Cu2Pa4O11 in C2221; r²SCAN+U; shear elastic modulus 42.5 GPa; E 115 GPa
Dy4CrMn3BeB15 in Pm; r²SCAN; theoretical density 7.29 g cm⁻³; energy above the convex hull of competing phases 18 meV per atom; N(EF) 0.23 per eV per atom
Ga26O3N21 in Pm, wavelength: 555, thickness: 200; r²SCAN, for the best-conducting or the mean polarisation; lowest plasmon energy for the electric field along the most conductive direction or averaged over directions 1.38 eV
Fe3Rh in Pm-3n; r²SCAN; average volume per atom 12.7 Å^3/atom
(SF3)(BF4) in P213; rev-vdW-DF2; theoretical density 2.28 g cm⁻³; energy above the convex hull of competing phases 14 meV per atom
Li6TaSe4Br3 in R3; r²SCAN; average volume per atom 25.1 Å^3/atom
SrCN2 in Pnnm; r²SCAN+rVV10; theoretical bandgap energy 3.76 eV
wurtzite BeSe in P63mc, temperature: 300, mass of: Be, mass: 22.2; Boltzmann equation in r²SCAN, with Be's mass set to 22.2; wave-like tunneling fraction of the lattice thermal conductivity at 300 K from the Boltzmann transport equation in r2SCAN with the mass of one element altered 0.06 %; relative weight of four-phonon processes in the scattering of heat-conducting phonons at 300 K after changing the mass of one atomic species (r2SCAN Boltzmann transport) 6.1 %; mean free path Λ50 at which the normalized cumulative κ_lat reaches 0.5 (r²SCAN BTE, one element's mass modified, T = 300 K) 154.4 nm; lattice thermal conductivity along the a axis at 300 K from the Boltzmann transport equation in r2SCAN with the atomic mass of one element changed 53.23 W m⁻¹ K⁻¹; b-axis lattice thermal conductivity at 300 K (BTE, r2SCAN) with the atomic mass of one element changed 53.23 W m⁻¹ K⁻¹; phonon thermal conductivity in the c direction at 300 K from the BTE with r2SCAN force constants and one element assigned a different mass 51.43 W m⁻¹ K⁻¹